A ruthenium substitutional on aluminum in alpha-Al₂O₃ (charge +2, spin 3/2, about C3 symmetry, nucleus: O with 1 Ru at 1.89 Å and 3 Al at 1.91 to 2.06 Å, 1.89 Å from the atom with the most spin, mean of 3 alike) was studied in r²SCAN on HSE06 geometries, where its eQV_zz/h at the ¹⁷O nucleus equals -3.39 MHz and its net spin within the atom's Voronoi cell equals 0.193 electrons.
Within r²SCAN on HSE06 geometries, a pair made of an aluminum substitutional on silicon and a hydrogen interstitial in hafnon (HfSiO₄) (charge +1, spin 1/2, about C1 symmetry, nucleus: O with 1 Al at 1.81 Å and 2 Hf at 2.20 to 2.33 Å, with the most spin) is found to have an eQV_zz/h at the ¹⁷O nucleus of -11.1 MHz and a net spin within the atom's Voronoi cell of 0.674 electrons.